{"formula": "interstitial O at the NiSi2(110)/Si(110) interface", "case": "sheet concentration of 1.59×10¹⁴ atoms/cm²", "xc": "DFT (r2SCAN)", "remark": "an idealized interface; this method failed its lab check", "segregation energy from bulk Si [eV]": -0.04, "energy to transfer the dopant from the NiSi2 interior to the interface [eV]": -1.62, "dopant energy difference (NiSi2 interior minus Si interior) [eV]": 1.58, "change in n-type Schottky barrier height (doped − undoped) [eV]": -0.04}
{"formula": "F interstitial at the interface between the Si layer and the underlying Si0.75Ge0.25(001)", "case": "sheet concentration of 1.66×10¹⁴ atoms/cm²", "xc": "hybrid DFT (HSE06)", "remark": "the alloy is an ordered stand-in", "energy to transfer the dopant from the Si0.75Ge0.25 interior to the interface [eV]": -0.07, "segregation energy from bulk Si [eV]": -0.02, "energy of transfer from bulk Si0.75Ge0.25 to bulk silicon [eV]": -0.06}
{"formula": "Bi in place of Si at the interface of NiSi(001) on Si(001)", "case": "0.56×10¹⁴ per cm²", "xc": "DFT (r2SCAN)", "remark": "the contact is strongly strained; the reference site may not be converged; an idealized interface; this method failed its lab check", "segregation energy from bulk Si [eV]": -1.27, "energy to transfer the dopant from the NiSi interior to the interface [eV]": -2.34}
{"formula": "Sb_Si at the ZrSi(001)/Si(111) interface", "case": "sheet concentration of 1.95×10¹⁴ atoms/cm²", "xc": "DFT (r2SCAN)", "remark": "the contact is strongly strained; an idealized interface; this method failed its lab check", "segregation energy from bulk Si [eV]": -0.96, "energy to transfer the dopant from the ZrSi interior to the interface [eV]": -1.47, "dopant energy difference (ZrSi interior minus Si interior) [eV]": 0.52}
{"formula": "N_Ge or N_Si at the SiO2/Si0.5Ge0.5(001) interface", "case": "sheet concentration of 1.62×10¹⁴ atoms/cm²", "xc": "hybrid DFT (HSE06)", "remark": "another sort of site lies lower; a lone dopant may differ; an idealized interface; this method failed its lab check", "energy to transfer the dopant from the Si0.5Ge0.5 interior to the interface [eV]": -1.50, "dopant-induced potential step at the SiO2/Si0.5Ge0.5 interface (positive when SiO2 bands rise relative to Si0.5Ge0.5) [eV]": -0.07}
{"formula": "interstitial hydrogen segregated at the Ti5Si3(10-11)/Si(001) interface", "case": "sheet concentration of 1.69×10¹⁴ atoms/cm²", "xc": "hybrid DFT (HSE06)", "remark": "the contact is strongly strained; an idealized interface; the same calculation in r2SCAN failed its lab check", "segregation energy from bulk Si [eV]": -2.51, "energy to transfer the dopant from the Ti5Si3 interior to the interface [eV]": -0.05, "dopant energy difference (Ti5Si3 interior minus Si interior) [eV]": -2.46}
{"formula": "SiO2/Si(001):Te_Si, interface site, graded model", "case": "sheet concentration of 0.42×10¹⁴ atoms/cm²", "xc": "DFT (r2SCAN)", "remark": "another sort of site lies lower; an idealized interface; this method failed its lab check", "segregation energy from bulk Si [eV]": -0.78, "electron potential energy step due to the dopant, SiO2 side minus Si side [eV]": -0.02}
{"formula": "N in place of Si at the interface of TiSi(101) on Si(001)", "case": "1.69×10¹⁴ per cm²", "xc": "DFT (r2SCAN)", "remark": "another sort of site lies lower; a lone dopant may differ; an idealized interface; this method failed its lab check", "segregation energy from bulk Si [eV]": -1.64, "energy to transfer the dopant from the TiSi interior to the interface [eV]": -0.42, "dopant energy difference (TiSi interior minus Si interior) [eV]": -1.22, "change in n-type Schottky barrier height (doped − undoped) [eV]": 0.07}
{"formula": "Se_N substitutional defect at the interface between Pt(001) and GaN(0001)", "case": "sheet concentration of 1.42×10¹⁴ atoms/cm²", "xc": "hybrid DFT (HSE06)", "remark": "the reference site may not be converged; a lone dopant may differ; an idealized interface; the same calculation in r2SCAN failed its lab check on Si and Ge", "energy to transfer the dopant from the GaN interior to the interface [eV]": -2.42}
{"formula": "interstitial oxygen segregated at the Y3Si5(0001)/Si(111) interface", "case": "sheet concentration of 0.65×10¹⁴ atoms/cm²", "xc": "DFT (r2SCAN)", "remark": "another sort of site lies lower; an idealized interface; this method failed its lab check", "segregation energy from bulk Si [eV]": -1.66, "energy to transfer the dopant from the Y3Si5 interior to the interface [eV]": -1.10, "change in n-type Schottky barrier height (doped − undoped) [eV]": 0.03}
{"formula": "W_Ti at the TiC(111)/4H-SiC(0001) interface", "case": "sheet concentration of 3.05×10¹⁴ atoms/cm²", "xc": "hybrid DFT (HSE06)", "remark": "an idealized interface; the same calculation in r2SCAN failed its lab check on Si and Ge", "energy to transfer the dopant from the TiC interior to the interface [eV]": -0.26, "change in n-type Schottky barrier height (doped − undoped) [eV]": -0.07}
{"formula": "NiSi0.5Ge0.5(10-1) contact on Si0.5Ge0.5(111) with Sb at the Ge or Si site of the interface", "case": "sheet concentration of 0.94×10¹⁴ atoms/cm²", "xc": "DFT (r2SCAN)", "remark": "a nearly equal site gives another shift; an idealized interface; this method failed its lab check", "energy to transfer the dopant from the Si0.5Ge0.5 interior to the interface [eV]": -0.83, "energy to transfer the dopant from the NiSi0.5Ge0.5 interior to the interface [eV]": -0.52, "change in n-type Schottky barrier height (doped − undoped) [eV]": -0.02}
{"formula": "nitrogen occupying the germanium site at the interface of GaAs grown on (110)-oriented germanium", "case": "sheet concentration of 1.46×10¹⁴ atoms/cm²", "xc": "hybrid DFT (HSE06)", "segregation energy from bulk Ge [eV]": -0.33}
{"formula": "Ge_Si at the C49-TiSi2(021)/Si(110) interface", "case": "sheet concentration of 1.19×10¹⁴ atoms/cm²", "xc": "DFT (r2SCAN)", "remark": "the contact is strongly strained; an idealized interface; this method failed its lab check", "segregation energy from bulk Si [eV]": -0.15, "E_seg (bulk C49-TiSi2 → interface) [eV]": -0.38, "energy of the impurity in bulk C49-TiSi2 with respect to bulk silicon [eV]": 0.23}
{"formula": "S_Ge at the TiGe2(010)/Ge(001) interface", "case": "sheet concentration of 1.24×10¹⁴ atoms/cm²", "xc": "hybrid DFT (HSE06)", "remark": "the contact is strongly strained; the reference site may not be converged; an idealized interface; the same calculation in r2SCAN failed its lab check", "segregation energy from bulk Ge [eV]": -3.28, "energy to transfer the dopant from the TiGe2 interior to the interface [eV]": -1.29, "dopant energy difference (TiGe2 interior minus Ge interior) [eV]": -1.99}
{"formula": "interstitial H at the Mo(110)/4H-SiC(0001) interface", "case": "sheet concentration of 0.61×10¹⁴ atoms/cm²", "xc": "DFT (r2SCAN)", "remark": "the contact is strongly strained; the reference site may not be converged; an idealized interface; this method failed its lab check on Si and Ge", "E_interface − E_bulk(4H-SiC) of the dopant [eV]": -2.67, "segregation energy from bulk Mo [eV]": -0.87}
{"formula": "Si0.5Ge0.5/Ge(001) heterojunction with an interfacial Ge or Si atom replaced by N", "case": "sheet concentration of 1.55×10¹⁴ atoms/cm²", "xc": "DFT (r2SCAN)", "remark": "another sort of site lies lower; the alloy is an ordered stand-in", "segregation energy from bulk Ge [eV]": -0.50}
{"formula": "interstitial hydrogen segregated at the NiSi(010)/Si(001) interface", "case": "sheet concentration of 1.69×10¹⁴ atoms/cm²", "xc": "DFT (r2SCAN)", "remark": "another sort of site lies lower; an idealized interface; this method failed its lab check", "segregation energy from bulk Si [eV]": -1.26, "energy to transfer the dopant from the NiSi interior to the interface [eV]": -0.61, "dopant energy difference (NiSi interior minus Si interior) [eV]": -0.65, "change in n-type Schottky barrier height (doped − undoped) [eV]": -0.12}
{"formula": "substitutional B on Ge or Si sites at the Si0.5Ge0.5/Si(111) interface", "case": "sheet concentration of 0.65×10¹⁴ atoms/cm²", "xc": "DFT (r2SCAN)", "remark": "the alloy is an ordered stand-in", "segregation energy from bulk Si [eV]": -0.24, "energy to transfer the dopant from the Si0.5Ge0.5 interior to the interface [eV]": 0.03}
{"formula": "Li in an interfacial interstitial site of the GaAs/Ge(001) heterostructure", "case": "sheet concentration of 1.55×10¹⁴ atoms/cm²", "xc": "DFT (r2SCAN)", "segregation energy from bulk Ge [eV]": -0.11, "energy to transfer the dopant from the GaAs interior to the interface [eV]": -0.26, "dopant energy difference (GaAs interior minus Ge interior) [eV]": 0.15}
{"formula": "Sb_Ge or Sb_Si at the Ge/Si0.25Ge0.75(001) heterointerface", "case": "sheet concentration of 0.79×10¹⁴ atoms/cm²", "xc": "DFT (r2SCAN)", "remark": "the alloy is an ordered stand-in", "energy to transfer the dopant from the Si0.25Ge0.75 interior to the interface [eV]": -0.01, "segregation energy from bulk Ge [eV]": 0.02}
{"formula": "Cl in an interstitial position at the interface of a C54-phase TiSi2(010) film with Si(001)", "case": "sheet concentration of 0.67×10¹⁴ atoms/cm²", "xc": "DFT (r2SCAN)", "remark": "another sort of site lies lower; the contact is strongly strained; an idealized interface; this method failed its lab check", "segregation energy from bulk Si [eV]": -2.06, "difference in dopant formation energy, interface minus bulk C54-TiSi2 [eV]": -2.87}
{"formula": "Se in place of As at the interface of In0.5Al0.5As on In0.5Ga0.5As(001)", "case": "1.44×10¹⁴ per cm²", "xc": "DFT (r2SCAN)", "energy to transfer the dopant from the In0.5Ga0.5As interior to the interface [eV]": 0.07, "energy to transfer the dopant from the In0.5Al0.5As interior to the interface [eV]": -0.14, "impurity energy difference (In0.5Al0.5As bulk minus In0.5Ga0.5As bulk) [eV]": 0.20}
{"formula": "Be in place of Ga or In at the interface of In0.25Ga0.75As on GaAs(001)", "case": "0.78×10¹⁴ per cm²", "xc": "DFT (r2SCAN)", "energy to transfer the dopant from the GaAs interior to the interface [eV]": -0.09, "energy to transfer the dopant from the In0.25Ga0.75As interior to the interface [eV]": 0.00}